With harmonic transition-state theory on RPBE//rev-vdW-DF2, we obtain for the reaction acac* → CH3C(CH)O* + CH3CO* on Ru(10-15) (acac: acetylacetonate) a log10 of the rate constant of the forward reaction in s⁻¹ at 200 °C of 6.9, a log10 of the rate constant of the forward reaction in s⁻¹ at 300 °C of 8.1, a log10 of the rate constant of the forward reaction in s⁻¹ at 400 °C of 8.9 and a log10 of the reverse rate constant in s⁻¹ at 300 °C, per site at unit coverages of 10.1.

With r²SCAN, we obtain for Ga₂O₃ (gallia) (No. 12) (β-Ga₂O₃ prototype, setting b < c < a, β = 104°, tensile axis ∥ [010], other σij = 0) a lateral strain normal to both the tensile axis and [100] at 1% elongation of 0.0 %, a lateral strain normal to both the tensile axis and [100] at 2.5% elongation of 0.0 %, a lateral strain normal to both the tensile axis and [100] at 5% elongation of 0.0 % and a lateral strain normal to both the tensile axis and [100] at 7.5% elongation of -0.1 %.

Calculations on a cluster of 6 Pt atoms on the clean β-Si₃N₄(0001) surface (putative global minimum, unreacted with the surface) with r2SCAN+rVV10 (remark: this method missed its lab check; the surface is metastable, as it has a lower form; the flat form isn't level) yield an Eb/n relative to isolated adatoms (positive = attractive) of 0.05 eV, a dissociation energy for loss of one atom as an isolated adatom of 0.17 eV, an E_form per atom (vs. bulk metal) of 0.47 eV, a per-atom atomization energy of the supported cluster, to free atoms and the bare surface of 5.64 eV, a splitting energy into 4-atom + 2-atom adsorbed clusters of -0.55 eV and a splitting energy into 3-atom + 3-atom adsorbed clusters of -1.41 eV.

With optB88-vdW//r2SCAN+rVV10, we obtain for an inhibitor layer of pinacolborane (bound by HBpin + H* → BC6H12O2* + H2) on amorphous HfO2 with 6.7 OH per nm² (1.19 nm² cell) (remark: r2SCAN+rVV10 missed its lab check on layers' densities and losses; one patch of a glass that a learned potential made; sensitive to the site; the full layer is bonded otherwise than a lone molecule) a reaction energy per newly adsorbed molecule as the surface density rises from 2.5 to 3.3 molecules/nm² of -1.27 eV and a reaction energy per newly adsorbed molecule as the surface density rises from 3.3 to 4.2 molecules/nm² of 0.95 eV.